boron dopant replacing silicon at site 5 of atomic plane 2 (coordinated by 4 Si) at the interface between silicon and amorphous Ti₀.₅₀Si₀.₅₀, wide sample 6 / r2SCAN (VASP, unrelaxed, cells: 2) / segregation energy from the bulk -0.65 eV / shift of the electron barrier 0.150 eV
a-Ni₀.₅₀Si₀.₅₀/Si interface model 3 with Sb_Si in plane 1 (site 1, 4 Si in the first shell) / HSE06 + spin-orbit coupling / segregation energy from the bulk -1.19 eV / shift of the electron barrier -0.403 eV
a-Ni₀.₅₀Si₀.₅₀/Si interface model 3 with Se_Si in plane 1 (site 1, 4 Si in the first shell) / r2SCAN (our DFT code, on VASP's structure, k points: 4) / segregation energy from the bulk -1.58 eV / shift of the electron barrier -0.590 eV
C_Si defect coordinated to 2 Ge and 2 Si at site 2 in plane 3 of Si₀.₅Ge₀.₅/a-Ti₀.₆₂(Si,Ge)0.38 junction sample 1 / r2SCAN (our DFT code, on VASP's structure) / segregation energy from the bulk -0.2 eV / shift of the electron barrier 0.014 eV
substitutional In on Ge site 3 of plane 4, with 2 Ge and 2 Si nearest neighbors, in sample 10 of an amorphous Ti₀.₅₀(Si,Ge)0.50 contact to Si₀.₅Ge₀.₅ / HSE06 + spin-orbit coupling / segregation energy from the bulk -0.37 eV / shift of the electron barrier 0.547 eV
substitutional As on Si site 4 (1 Ni, 2 Ge and 2 Si neighbors) in plane 2 of the amorphous Ni₀.₅₀(Si,Ge)0.50/Si₀.₅Ge₀.₅ interface (sample 4) / HSE06 + spin-orbit coupling / segregation energy from the bulk -1.11 eV / shift of the electron barrier -0.228 eV
Ga for Ge in the film (site 1, with 5 Ti and 1 Ge as neighbours) at a contact of amorphous Ti0.50(Si,Ge)0.50 on Si0.5Ge0.5, sample 13 / r2SCAN (VASP, unrelaxed, k points: 4) / segregation energy from the bulk -0.58 eV / shift of the electron barrier 0.014 eV
a-Mo₀.₃₃Si₀.₆₇/Si interface model 1 with As_Si in plane 4 (site 1, 4 Si in the first shell) / r2SCAN (our DFT code, on VASP's structure, cells: 2) / segregation energy from the bulk -0.52 eV / shift of the electron barrier -0.648 eV
Al for Si in the film (site 5, with 6 Ti and 2 Si as neighbours) at a contact of amorphous Ti0.50Si0.50 on Si, sample 6 / HSE06 + spin-orbit coupling / segregation energy from the bulk -0.62 eV / shift of the electron barrier 0.041 eV
Ga for Si in plane 1 (site 3, with 4 Ti and 2 Si as neighbours) at a contact of amorphous Ti0.50Si0.50 on Si, sample 6 / HSE06 (VASP, unrelaxed, k points: 2) / segregation energy from the bulk -1.08 eV / shift of the electron barrier 0.09 eV
C in a void of the film (site 2, with 1 Ti as neighbours) at a contact of amorphous Ti0.50Si0.50 on Si, sample 4 / r2SCAN (VASP, relaxed) / segregation energy from the bulk -1.01 eV / shift of the electron barrier 0.189 eV / volume added by the dopant 11.9 Å³
Se_Si defect coordinated to 2 Ti and 3 Si at site 2 in plane 1 of Si/a-Ti₀.₅₀Si₀.₅₀ junction sample 13 / HSE06 + spin-orbit coupling / segregation energy from the bulk -1.52 eV / shift of the electron barrier -0.170 eV
substitutional P on Si site 1 (2 Ti, 1 Ge and 3 Si neighbors) in plane 1 of the amorphous Ti₀.₅₀(Si,Ge)0.50/Si₀.₅Ge₀.₅ interface (sample 4) / r2SCAN (our DFT code, unrelaxed, cells: 4) / segregation energy from the bulk -0.68 eV / shift of the electron barrier -0.096 eV
In_Si defect coordinated to 1 Ti and 4 Si at site 2 in plane 2 of Si/a-Ti₀.₅₀Si₀.₅₀ junction sample 7 / HSE06 + spin-orbit coupling / segregation energy from the bulk -1.41 eV / shift of the electron barrier 0.064 eV
Sn for Ge in plane 3 (site 4, with 4 Si as neighbours) at a contact of amorphous Ni0.50(Si,Ge)0.50 on Si0.5Ge0.5, sample 2 / HSE06 + spin-orbit coupling / segregation energy from the bulk -0.1 eV / shift of the electron barrier 0.006 eV
B for Si in plane 1 (site 3, with 2 Ti, 1 Ge and 2 Si as neighbours) at a contact of amorphous Ti0.50(Si,Ge)0.50 on Si0.5Ge0.5, sample 16 / HSE06 + spin-orbit coupling / segregation energy from the bulk -0.37 eV / shift of the electron barrier 0.094 eV
Sb_Si defect coordinated to 1 Ti and 4 Si at site 4 in plane 2 of Si/a-Ti₀.₅₀Si₀.₅₀ junction sample 15 / r2SCAN (VASP, relaxed, k points: 4, spin orbit: False) / segregation energy from the bulk -0.58 eV / shift of the electron barrier -0.230 eV / volume added by the dopant 9.26 Å³
a-Y₀.₃₃Si₀.₆₇/Si interface model 4 with B_Si in plane 1 (site 1, 4 Si in the first shell) / HSE06 + spin-orbit coupling / segregation energy from the bulk -0.24 eV / shift of the electron barrier 0.335 eV
P_Si defect coordinated to 1 Ti and 4 Si at site 1 in plane 2 of Si/a-Ti₀.₅₀Si₀.₅₀ junction sample 7 / HSE06 + spin-orbit coupling / segregation energy from the bulk -0.52 eV / shift of the electron barrier -0.223 eV
Al_Ge at film site 17 of the a-Ti₀.₅₀(Si,Ge)0.50/Si₀.₅Ge₀.₅ contact (wide sample 3, neighbors: 5 Ti, 1 Ge, 3 Si) / r2SCAN (VASP, unrelaxed) / segregation energy from the bulk -0.37 eV / shift of the electron barrier 0.007 eV
a-Ti₀.₅₀(Si,Ge)0.50/Si₀.₅Ge₀.₅ (wide contact sample 6, dopant: As on Ge, plane 4, site 6, NN: 2 Ge, 2 Si) / HSE06 + spin-orbit coupling / segregation energy from the bulk -0.78 eV / shift of the electron barrier -0.503 eV
a-Mo₀.₃₃Si₀.₆₇/Si interface model 2 with Sb_Si in plane 4 (site 1, 4 Si in the first shell) / HSE06 + spin-orbit coupling / segregation energy from the bulk -0.66 eV / shift of the electron barrier -0.805 eV
B in a void of the film (site 1, with 3 Ti and 5 Ge as neighbours) at a contact of amorphous Ti0.50Ge0.50 on Ge, sample 2 / r2SCAN (VASP, unrelaxed, k points: 2) / segregation energy from the bulk -0.6 eV / shift of the electron barrier -0.08 eV
Sn for Si in plane 2 (site 1, with 4 Si as neighbours) at a contact of amorphous Ti0.50Si0.50 on Si, sample 1 / HSE06 + spin-orbit coupling / segregation energy from the bulk -0.13 eV / shift of the electron barrier 0.122 eV
P_Si defect coordinated to 2 Pt and 2 Si at site 1 in plane 1 of Si/a-Pt₀.₅₀Si₀.₅₀ junction sample 2 / HSE06 + spin-orbit coupling / segregation energy from the bulk -0.97 eV / shift of the electron barrier -0.136 eV
S substituting for Si in the film (site 8, 4 Ti and 5 Si neighbors) of the amorphous Ti₀.₅₀Si₀.₅₀/Si contact (wide sample 4) / HSE06 + spin-orbit coupling / segregation energy from the bulk -2.65 eV / shift of the electron barrier 0.02 eV
S for Ge in plane 5 (site 8, with 1 Ge and 3 Si as neighbours) at a contact of amorphous Ti0.50(Si,Ge)0.50 on Si0.5Ge0.5, wide sample 3 / r2SCAN (VASP, unrelaxed) / segregation energy from the bulk -0.51 eV / shift of the electron barrier -0.557 eV
As for Si in plane 1 (site 4, with 1 Ni and 4 Si as neighbours) at a contact of amorphous Ni0.50Si0.50 on Si, sample 3 / HSE06 + spin-orbit coupling / segregation energy from the bulk -0.89 eV / shift of the electron barrier -0.429 eV
Sn_Si defect coordinated to 2 Ge and 2 Si at site 1 in plane 4 of Si₀.₅Ge₀.₅/a-Ti₀.₅₀(Si,Ge)0.50 junction sample 13 / HSE06 + spin-orbit coupling / segregation energy from the bulk 0 eV / shift of the electron barrier -0.069 eV
Se_Si defect coordinated to 1 Co and 4 Si at site 4 in plane 2 of Si/a-Co₀.₅₀Si₀.₅₀ junction sample 2 / HSE06 + spin-orbit coupling / segregation energy from the bulk -1.70 eV / shift of the electron barrier -0.660 eV
substitutional Se on Ge site 3 of plane 5, with 1 Ge and 3 Si nearest neighbors, in sample 4 of an amorphous Ti₀.₃₃(Si,Ge)0.67 contact to Si₀.₅Ge₀.₅ / r2SCAN (our DFT code, on VASP's structure) / segregation energy from the bulk -0.11 eV / shift of the electron barrier -0.373 eV
As_i in the a-Ti₀.₅₀Si₀.₅₀ layer of a contact to Si (site 2, coordination 2 Ti + 4 Si, wide sample #7) / HSE06 + spin-orbit coupling / segregation energy from the bulk -0.87 eV / shift of the electron barrier 0.046 eV